Calculated properties

r²SCAN on r²SCAN+rVV10 geometries predicts that a surface Pd atom (bonded to 9 Pd, and to N of the adsorbate; 0.1 Å above the adsorbate-free surface's top heavy atom) beside reacted SiH(NMe2)3 (split into C6H18N3Si (on Pd) and H (on Pd)) on Pd(111) (clean surface) (coverage 0.95 × 10¹⁴ cm⁻²) (remark: other products may be lower) has a Bader charge of Pd (ground state) of 0.08 e and a Bader charge of Pd (with the core hole, counting its charge) of 0.24 e.
BEEF-vdW on rev-vdW-DF2 geometries gives an ordered monolayer of the phosphonic acid C8H19O3P (R-PO(OH)2 → RPO3H* + ½ H2, R = octyl) on bare Pt(111) (5 molecules per nm², 1 per cell) (remark: not checked against measurements; includes a rearrangement of the surface) a reaction energy per molecule (from the uncoated surface and the gas, negative if favourable) of -0.64 eV.
DFT-PBEsol gives an Au(i) center in GaP (at the lowest point of the migration energy curve) (remark: a rival form or path lies close; not checked against measurements) a relaxation volume (charge -1, Fermi level at the valence band top) of 21.0 Å³ and a relaxation volume (charge -1, Fermi level at the conduction band bottom) of 24.4 Å³.
r²SCAN+rVV10 predicts that a surface Ta atom (bonded to H and 5 N; 0.7 Å below the adsorbate-free surface's top heavy atom; one of 2 alike) beside intact adsorbed SiH2(NEt2)2 on distorted cubic TaN(100) without adsorbates (coverage 0.65 × 10¹⁴ cm⁻²) (remark: the thin slab distorts; the surface is metastable, as it has a lower form) has a bond length Ta-H of 2.03 Å, a shortest bond length Ta-N of 2.18 Å and a longest bond length Ta-N of 2.38 Å.
DFT-PBEsol predicts that Ruddlesden-Popper Sr5Zr4O13 (stress-free, space group Cmc21, the ideal Ruddlesden-Popper cell's axes a ≤ b) (remark: not checked against measurements) has a mean polar displacement of Zr along a of 0.011 Å, a mean polar displacement of Zr along b of 0.011 Å and a mean polar displacement of Zr along c of 0.000 Å.
HSE06 on r²SCAN geometries gives the recoil ejection of Cl from the surface of monoclinic HfO2(-111) after chlorination, with terminal and bridging Cl densities of 2.3 and 6.9 per nm² (Cl sitting 0.47 Å below the top atom, 3-fold coordinated to substrate Hf, kicked straight out along the normal, lateral cell area 1.31 nm², 0 K) (remark: not checked against measurements) a frozen-atom removal energy (to take neutral Cl far away with every atom frozen) of 4.91 eV.
RPBE//r²SCAN+rVV10 gives the etch step *RuO2Cl + *Cl → RuO2Cl2(g) (the Ru is an adatom, and takes Cl from the terrace) on Cl-covered Ru(10-10) (1.1 Cl atoms per nm² on the terrace) (0.92 nm^2 surface supercell) (remark: not checked against measurements; its electronic state is in doubt; r2SCAN+rVV10's magnetism here may be an artefact) a reaction energy (to the separated products) of 5.73 eV, a reaction energy (to the adsorbed products, before desorption) of 0.52 eV, a desorption energy of the gaseous product of 5.22 eV, a reaction energy (to the adsorbed product in its lowest form found) of 0.51 eV and a desorption energy of the gaseous product (from its lowest adsorbed form found) of 5.23 eV.
r²SCAN+rVV10 on rescaled r²SCAN geometries gives Cl at a vacancy trap on the Co sublattice of cubic CoSi (P2_13) (remark: not checked against measurements; the small cell strains the interstitial, raising its energy) a log10 of the vacancies per host atom needed to trap half of the Cl (100 °C) of -51.8, a log10 of the vacancies per host atom needed to trap half of the Cl (400 °C) of -29.1 and a log10 of the vacancies per host atom needed to trap half of the Cl (800 °C) of -18.6.
DFT-PBEsol gives randomly placed F atoms on N sites in ZrN (Fm-3m) (12.0 per 100 lattice sites, or 24% of the N sites) (remark: many defects may have changed form on relaxing) a density of states at the Fermi level of 0.37 states/(eV atom).
r²SCAN-D4/SMD//B3LYP-D4 gives the aqueous cleavage of the Si-Si bond of SiF2-Si on an edge of a ten-atom cage cut from silicon and capped with H, as on a (100) face (a cluster model of silicon) by HF with H3O⁺ (3 further explicit waters, etchant at 1 mol/L, its parts already together, associative path) (remark: this method missed its lab check; no saddle was found, so a constrained structure stands in for it) a Gibbs energy of the second transition state relative to the separated reactants (Si-Si breaks, 25 °C) of 99.4 kJ/mol.
r²SCAN ΔSCF on r²SCAN+rVV10 geometries gives a surface Zn atom (bonded to 4 O, and to O of the adsorbate; 1.3 Å below the adsorbate-free surface's top heavy atom) beside reacted hexafluoroacetylacetone (enol) (split into C5HF6O2 (on Zn) and H (on O)) on hydroxylated wurtzite ZnO(10-10) bearing terminal OH, bridging OH and H2O at 3.0, 3.0 and 3.0 per nm² respectively (coverage 0.75 × 10¹⁴ cm⁻²) (remark: its lab check passed, but had no case like this; other products may be lower) a core-level Zn 2p3/2 binding-energy shift (relative to the substrate's own line) of 0.35 eV, an initial-state part of the Zn 2p3/2 shift (relative to the substrate's own line) of -0.20 eV and a final-state (screening) part of the Zn 2p3/2 shift (relative to the substrate's own line) of 0.55 eV.
rev-vdW-DF2 predicts that arsenic adatom on a free-standing trigonal-prismatic (2H) WS2 monolayer (remark: such values missed their lab check) has a transition level above valence band (+1/0) of 0.24 eV, a transition level below conduction band (+1/0) of 1.63 eV, a transition level relative to the vacuum level (+1/0) of -5.69 eV, a transition level above valence band (0/-1) of 1.64 eV, a transition level below conduction band (0/-1) of 0.22 eV and a transition level relative to the vacuum level (0/-1) of -4.29 eV.
DFT-PBEsol predicts that cubic ZnTe (F-43m) (tensile axis ∥ [111], all other σ_ij = 0) (remark: the same calculation in r2SCAN missed its lab check) has an ideal tensile strength (first peak of the true stress) of 8.24 GPa.
r²SCAN on r²SCAN+rVV10 geometries predicts that a surface Zr atom (bonded to 6 O, and to O of the adsorbate; 1.4 Å below the adsorbate-free surface's top heavy atom; one of 3 alike) beside intact adsorbed W(CO)6 on clean (-111)-oriented monoclinic ZrO2 surface (coverage 0.75 × 10¹⁴ cm⁻²) has a Bader charge of Zr (ground state) of 2.65 e and a range of the initial-state Zr 3d5/2 shifts over the like atoms (highest less lowest) of 0.10 eV.
r²SCAN with HSE06 band edges gives a Se(P) center in cubic ordered Ga0.25Al0.75P (P-43m) (alloy with an ordered atomic arrangement) (remark: a further charge may be stable; this method missed its lab check) a highest stable charge of 1 e and a lowest stable charge of 0.00 e.
rev-vdW-DF2 gives the band of the O-H stretch of weakly hydrogen-bonded OH bonded to Si (2 modes per cell) at the reacting site after the step Al-O-H* + HfCl4 → Al-O-HfCl3* + HCl (earlier: AlMe3 monomer binds at O-H and loses Me as CH4, then H2O replaces the grafted group's Me with OH, releasing CH4 (twice)) on α-cristobalite SiO2(101) slab bearing 4.9 single silanols (≡Si-OH) per square nanometer of surface (supercell cross-section 1.6 nm²) (remark: such values missed their lab check in r2SCAN+rVV10; the product may have lower forms) a harmonic wavenumber (intensity-weighted mean) of 3606 cm-1.
DFT-r2SCAN predicts that an O atom (bonded to 3 In; to 3 In and 1 Zn without the defect; 1.98 Å from the defect) at interstitial H (charge -1; as a hydroxyl; nearest metals In at 2.4 Å, In at 2.5 Å, Zn at 2.6 Å, Zn at 2.8 Å and In at 3.0 Å) in amorphous In-Zn-O with In:Zn = 1:3 (remark: not checked against measurements; a learned potential made the glass; it may ionize in a larger cell; metals trap two of the electrons, and in HSE06 such forms are almost never as stable as charge +1; without the cell's charged background, about 0.2 eV higher per unit of positive charge; with the core hole its sign may differ) has an initial-state O 1s binding-energy shift (relative to its element's mean in the defect-free film) of -0.36 eV and an initial-state O 1s binding-energy shift (relative to the same atom without the defect) of 0.11 eV.
DFT-HSE06 gives P on In's site next to Si on In's site in zinc-blende InP (F-43m) (charge +2, spin 1/2, about Cs symmetry, nucleus: In with 4 P at 2.54 to 2.62 Å, 2.62 Å from the atom with the most spin, mean of 2 alike) (remark: the isotropic part lacks core polarization) an isotropic ¹¹⁵In hyperfine coupling a of -54.7 MHz and an axial ¹¹⁵In hyperfine coupling b (A∥ = a + 2b) of 1.01 MHz.
LDA on r²SCAN+rVV10 geometries predicts that a free-standing (100) slab of tetragonal (P42/nmc) Hf0.5Zr0.5O2 with 8 cation layers (Miller indices referred to a 3.6 × 3.6 × 5.2 Å cell, alternating Hf and Zr planes, 1×2 supercell, clean surfaces) (remark: not checked against measurements; it may have no barrier to the lower form; only metastable) has a surface energy (mean of both faces) of 1.76 J/m2, an energy relative to the bulk monoclinic (P21/c) phase of 595.3 meV per cation and a magnitude of the difference between its faces' vacuum levels of 0.35 eV.
r²SCAN+rVV10 gives the ligand transfer Cl* + H(Me2amd) → Me2amd* + HCl (Me2amd = N,N'-dimethylacetamidinate), which hands Me2amd to a top Ga atom (originally bonded to 3 N and 2 Cl) on GaN (0001) slab carrying 0.75 Cl per top Ga (1.05 nm^2 surface supercell) (remark: not checked against measurements; includes a rearrangement after desorption; the polar slab has an unscreened field) a desorption energy of the gaseous product of -0.29 eV.
DFT-r2SCAN gives interstitial F in NbB2 (P6/mmm) (most stable site, F next to 1 B) (remark: the real crystal is probably full of vacancies, unlike this ideal one) a Bader charge of F of -0.92 e and a Bader volume of F of 7.2 Å³.
DFT-r2SCAN gives an O atom (bonded to 2 In and 2 Zn at 1.96 to 2.42 Å) in amorphous In-Zn-O with In:Zn = 2:1 (melt-quench model no. 7, without defects) (remark: such values missed their lab check; a learned potential made the glass) a quadrupole coupling C_Q of ¹⁷O of -1.64 MHz and a field-gradient asymmetry η of 0.66.
DFT-r2SCAN gives an In atom (bonded to 5 O; to 6 O without the defect; 2.26 Å from the defect) at an O vacancy (charge +2; the missing O was bonded to 3 In; nearest metals In at 2.3 Å, In at 2.5 Å, In at 3.2 Å, In at 3.6 Å and In at 3.7 Å) in amorphous In-Zn-O with In:Zn = 5:1 (remark: not checked against measurements; a learned potential made the glass; includes a lasting rearrangement of the glass; without the cell's charged background, about 0.2 eV higher per unit of positive charge; with the core hole its sign may differ) an initial-state In 1s binding-energy shift (relative to its element's mean in the defect-free film) of 0.10 eV and an initial-state In 1s binding-energy shift (relative to the same atom without the defect) of 0.47 eV.
LAK on r²SCAN geometries predicts that an O atom (bonded to 2 In and 1 Ga; 2.80 Å from the defect) at an O vacancy holding two H (charge 0; as two H on metals; the missing O was bonded to 2 In and 1 Ga; nearest metals Ga at 1.9 Å, In at 2.0 Å, In at 2.1 Å, In at 3.4 Å and In at 3.8 Å) in amorphous In-Ga oxide (In:Ga = 2:1) (remark: such values missed their lab check; a learned potential made the glass; the structure isn't a minimum in HSE06; includes a lasting rearrangement of the glass) has a quadrupole coupling C_Q of ¹⁷O of 4.61 MHz.
DFT-HSE06 gives the Y(Hf)–Y(Hf) center in tetragonal HfSiO4 (I4_1/amd) (charge 0, spin 1, about C2h symmetry, nucleus: Si with 4 O at 1.59 to 1.68 Å, 1.68 Å from the atom with the most spin, mean of 2 alike) (remark: the isotropic part lacks core polarization) an isotropic ²⁹Si hyperfine coupling a of 14.5 MHz and an axial ²⁹Si hyperfine coupling b (A∥ = a + 2b) of -0.61 MHz.
HSE06 on r²SCAN+rVV10 geometries predicts that an antiparallel bilayer of Sb2Te3 in AbCaB CbAcB stacking (site letters run upward through the stack, cations lowercase and anions uppercase) (remark: not checked against measurements) has a mean electrostatic potential at the upper layer's atoms minus the lower's of 43.1 mV.
r²SCAN+rVV10 gives the etch step (*N)2(*NH)SiH + HF(g) + NH3(g) → (*N)(*NH)SiHF + *NH + NH3(g) (HF breaking the Si-N back bond (to *N), with NH3 as the proton's relay) on β-Si3N4(0001) with 6.0 × 10¹⁴ Si-H and 6.0 × 10¹⁴ NH cm⁻² (supercell cross-section 1.50 nm²) (remark: not checked against measurements) a co-adsorption energy of both molecules before reaction (negative if bound) of -1.18 eV, a reaction energy (from the separated reactants to the separated products) of -0.09 eV, a reaction energy (from the separated reactants to the separated products, at the best site found) of -0.52 eV and a reaction energy (from the separated reactants to the adsorbed products, before desorption) of -0.42 eV.
DFT-r2SCAN gives a freestanding (110) thin film (t = 2.94 nm) of tetragonal MoSi2 (I4/mmm) (13 layers of atoms, upper face decorated with ordered hydrogen adatoms at an areal density of 5.6 nm⁻²) (remark: this method missed its lab check on elements' work functions) a work function (mean of the top and bottom faces) of 4.80 eV.
PBEsol ΔSCF on HSE06 geometries gives a Si atom (bonded to 1 H at 1.48 Å and 3 Si at 2.32 to 2.35 Å; bonded to the added H; 4.7 Å into the Si0.75Ge0.25 from the Si0.75Ge0.25/SiO2 interface at the channel's upper face) at N on Si's site with added H (charge 0; 3.2 Å into the Si0.75Ge0.25 from the Si0.75Ge0.25/SiO2 interface at the channel's upper face) in a stack of HfO2/SiO2 on Si0.75Ge0.25(001) strained to Si (remark: atoms' shifts narrowly missed their lab check; one small model of the interface; the alloy is an ordered stand-in; the frozen core made Si's shifts 12% too large in test molecules) a core-level Si 2p binding-energy shift (relative to the same atom without the defect) of -0.33 eV, an initial-state part of the Si 2p shift (relative to the same atom without the defect) of -0.51 eV and a final-state (screening) part of the Si 2p shift (relative to the same atom without the defect) of 0.18 eV.
RPBE on r²SCAN+rVV10 geometries predicts that a shorted Hf0.5Zr0.5O2-based FeCAP (Pca21 phase, (111) orientation) with Pt(111) electrodes (6 cation planes thick, ordered alloy, fcc Pt strained to fit the film, abrupt single-domain model, polarization counted from cubic fluorite, with Si in place of all the outermost cations at its top interface, polarized away from the top interface) (remark: not checked against measurements; an electrode reconstructed; rough, as the potential in the film isn't linear; the film became distorted at an interface) has an out-of-plane electric field in the film (negative if it opposes the polarization) of -6.8 MV/cm.
HSE06 ΔSCF predicts that a Si atom (bonded to 3 O at 1.65 to 1.72 Å; 1.5 Å from the defect's centre; 5.5 Å into the amorphous SiO2 from the interface) at an O vacancy (charge 0; 4.6 Å into the amorphous SiO2 from the interface) in a stack of SiO2 on 4H-SiC(1-100) (remark: atoms' shifts narrowly missed their lab check; one small model of the interface; the frozen core made Si's shifts 12% too large in test molecules) has a core-level Si 2p binding-energy shift (relative to the same atom without the defect) of -0.94 eV.
r²SCAN+rVV10 gives zinc blende GaN doped with 8.33% Fe on the cation sites (unstressed, disorder represented by a single Ga44Fe4N48 quasirandom cell) (remark: not checked against measurements; an electronic state is unsure) an energy relative to the wurtzite phase of 15.0 meV per formula unit.